Simulation summary

We ran r2SCAN-L on a neutral Al-on-Ni antisite defect (Al(Ni)) (site 1 of 2) in Al5Ni2PtCo2 in P4mm, #99 (relative to the pure elements, supercell of 40 atoms) (remark: doubtful: it includes the strain energy of another functional's geometry) and found that its formation enthalpy is 1.97 eV.
When the (010) surface of MgBi2O4 in C2/m (6.7 Å film) is calculated with PBEsol+D3(BJ), the conduction band minimum below the vacuum level is 3.12 eV.
When a (110)-oriented Co5GeSi4 surface in P4/m, #83 (13.6 Å thick) is calculated with LDA, the work function φ is 4.73 eV.
We ran r2SCAN+rVV10 on a (100)-oriented ZnNa2PH surface in P21/m, #11 (6.0 Å thick) and found that its surface formation energy is 0.38 J m⁻².
We ran MS2 on a (010)-oriented AuCsS surface in Cmcm, #63 (8.4 Å thick) and found that its VBM depth below vacuum is 3.96 eV.
We ran SCAN+rVV10 on S substituting for O (site 2 of 3) in BaSiO3 in P212121 (1 in 24) (remark: doubtful: it includes the strain energy of another functional's geometry) and found that its substitution energy E_sub is 3.11 eV.
When Mo4S5Se2Te in Pm, #6 is calculated with rVV10, the calculated lowest direct band-gap energy E_dir is 1.202 eV.
We ran HSE06 on a (100)-oriented SnPb4S5 surface in I4/m, #87 (9.3 Å thick) and found that its mean NN distance is 2.687 Å, its separation of the film's two opposite outermost atomic planes is 8.451 Å and its shortest interatomic distance is 2.631 Å.
When WCa2O5 in C2, #5 is calculated with PBEsol, the shear modulus (VRH average) is 31.15 GPa, the polycrystalline Young's modulus (Hill) is 83.45 GPa, the Hill-averaged Poisson ratio is 0.340, the longitudinal sound speed in the polycrystalline material is 5.158 km/s and the transverse wave speed cT in a polycrystalline solid is 2.541 km/s.
When Fe substituting for Ta (site 1 of 2) in 6R-TaS2 in R3m (1 in 8) is calculated with HSE06 (remark: doubtful: it includes the strain energy of another functional's geometry), the substitution energy E_sub is 2.57 eV.
When a neutral Au-site vacancy (V(Au)) in GaAuTe2 in I-42d, #122 (32-atom supercell) is calculated with r2SCAN+D3(BJ)-ATM, the calculated largest gap near EF is 0.212 eV and the calculated HOMO-LUMO gap is 0.000 eV.
When a Ga dopant on a Nb site (Ga(Nb)) in monoclinic NbInO4 (substitution level 1/4) is calculated with DD-RSH-CAM, the calculated HOMO-LUMO gap is 4.125 eV, the net spin magnetic moment per cell is 2 μ_B and the max. atomic spin moment ms is 0.889 μ_B.
When a Sb dopant on a Si site (Sb(Si)) in SrSiO3 in Pna21, #33 (substitution level 1/8) is calculated with TM (remark: doubtful: it includes the strain energy of another functional's geometry), the substitution energy E_sub is 5.99 eV.
When a (111)-oriented In2La6N surface in Fm-3m, #225 (17.5 Å thick) is calculated with PBEsol, the average DOS within approximately ±0.2 eV of the Fermi level is 1.170 states/eV per atom.
When a (10-11)-oriented Mg2BaP2O8 surface in P-3, #147 (12.0 Å thick) is calculated with HSE06, the mean NN distance is 1.681 Å, the separation of the film's two opposite outermost atomic planes is 10.63 Å and the shortest interatomic distance is 1.511 Å.
When a neutral S-site vacancy (V(S)) (next to 4 Cd) in Zn3Cd3S2Se4 in P3m1, #156 (48-atom supercell) is calculated with HSE06, the calculated largest gap near EF is 1.853 eV and the calculated HOMO-LUMO gap is 1.853 eV.
We ran HSE12 on Ir3Si2 in P-3m1 and found that its calculated band gap is 0.00 eV.
When a neutral Te-on-Sc antisite (next to 1 As, 2 Ge and 3 Te) in Sc6GeAs2Te3 in P-1 (36-atom cell) is calculated with PBEsol, the average DOS within approximately ±0.4 eV of the Fermi level is 0.379 states/eV per atom.
When AlIn5N3As3 in P31m, #157 is calculated with HSE06, the average DOS within approximately ±0.4 eV of the Fermi level is 0.131 states/eV per atom.
We ran r2SCAN on a Pt dopant on an Au site (Pt(Au)) in Au2Nb in Cmcm, #63 (substitution level 1/24) and found that its average DOS within approximately ±0.4 eV of the Fermi level is 0.534 states/eV per atom.
We ran PBEsol on a neutral P vacancy (8-fold site) in Ba2MgP2 in Cmc21 (30-atom cell, from the pure elements) and found that its formation enthalpy is 3.29 eV.
When a (110)-oriented Zn2IrTa surface in F-43m, #216 (10.9 Å thick) is calculated with PBEsol, the work function φ is 4.74 eV.
When a Rh dopant on an Au site (Rh(Au)) in CuAu3 in Pm-3m, #221 (substitution level 1/24) is calculated with HSE06, the average DOS within approximately ±0.4 eV of the Fermi level is 0.216 states/eV per atom.
We ran PBEsol+SOC on CaSrN4 in C2, #5 and found that its average DOS within approximately ±0.4 eV of the Fermi level is 0.443 states/eV per atom.